Calculated properties

formula	symmetry	functional	theoretical E$_g$ (direct) [eV]
AgHg$_2$AlTe$_4$	I$\bar{4}$2m	GW (G0W0@r2SCAN)	0.916